DFT results

| crystal | symmetry | case | theory | result |
|---|---|---|---|---|
| ordered In$_{0.6}$Al$_{0.4}$P$_{0.8}$Sb$_{0.2}$ | Imm2 | [100] axis strained uniaxially by -0.8% | hybrid DFT (HSE06) | calculated min. direct gap 1.273 eV; strain energy 0.513 meV/atom; uniaxial stress σ (positive in tension) -0.822 GPa |
| HgHfF6 | Fm-3m | - | DFT-PBEsol | average volume per atom 19.7 Å^3/atom |